According to LDA, Cl substituting for Se in Sc2CuSe4 (I41/amd) (1 in 16) (remark: doubtful: it includes the strain energy of another functional's geometry) has an energy of substitution of -1.77 eV.

According to PBEsol, Pd substituting for Rh in HfRhNi2 (P4/mmm) (1 in 8) has an energy of substitution of -0.11 eV.

According to MACE-MPA-0 (machine-learned potential), a B-on-O substitution (B(O)) in OZr₃ (R3̄c) (1-in-8 replacement) has an energy of substitution of 4.99 eV.

At the HSE06 level, a Br-on-O substitution (Br(O)) (4-fold site) in perovskite O₃VY (Pnma) (1-in-24 replacement) (remark: doubtful: it includes the strain energy of another functional's geometry) shows an energy of substitution of 6.49 eV.

At the r²SCAN+SOC level, an Ag-on-Mg substitution (Ag(Mg)) in MgRhY (Pnma) (1-in-8 replacement) (remark: doubtful: it includes the strain energy of another functional's geometry) shows an energy of substitution of 0.26 eV.

At the PET-OMAD-S (machine-learned potential) level, a Nb-on-Mo substitution (Nb(Mo)) in HfMoSi (P31m) (1-in-9 replacement) shows an energy of substitution of 0.16 eV.

At the PET-OMat-S+D3(BJ) (machine-learned potential) level, a Cl-on-Se substitution (Cl(Se)) (site 3 of 5) in ordered Hf₀.₆Ti₀.₄Se₂ (P3̄m1) (1-in-30 replacement) shows an energy of substitution of -0.89 eV.

According to PET-OMAD-S (machine-learned potential), a S-on-N substitution (S(N)) in GeN₂Ti₃ (P6₃/mmc) (1-in-16 replacement) has an energy of substitution of 2.69 eV.

At the optB88-vdW level, V substituting for Ti (14-fold site) in Ti10Sn7 (P-31m) (1 in 20) (remark: doubtful: it includes the strain energy of another functional's geometry) shows an energy of substitution of 0.68 eV.

According to mBEEF, a Hf-on-Zr substitution (Hf(Zr)) (next to 2 In and 10 Zr) in InZr₅ (P6̄2m) (1-in-30 replacement) (remark: doubtful: it includes the strain energy of another functional's geometry) has an energy of substitution of 0.09 eV.

According to r2SCAN, a Bi-on-vanadium substitution (Bi(V)) in vanadium disilicide (VSi₂) (P3₂12) (1-in-9 replacement) has an energy of substitution of 7.66 eV.

According to PBEsol, a Cl-on-F substitution (Cl(F)) (site 2 of 2) in F₂Sr₂Te₂Zn (P4̄m2) (1-in-8 replacement) has an energy of substitution of 2.84 eV.

At the PBEsol level, P substituting for Se (site 1 of 2) in Zn5SSe2Te2 (Cm) (1 in 6) shows an energy of substitution of 1.54 eV.

According to r2SCAN, a Cu-on-Nb substitution (Cu(Nb)) (site 2 of 2) in niobium diselenide (NbSe₂) (P6₃/mmc) (1-in-12 replacement) (remark: doubtful: it includes the strain energy of another functional's geometry) has an energy of substitution of 3.96 eV.

At the PBEsol level, a Pb-on-Al substitution (Pb(Al)) in Al₂Co₂Si (P3̄m1) (1-in-12 replacement) shows an energy of substitution of 1.99 eV.

According to mBEEF, Ba substituting for Sr in Sr2Rh3Sn (R-3m) (1 in 8) (remark: doubtful: it includes the strain energy of another functional's geometry) has an energy of substitution of 0.28 eV.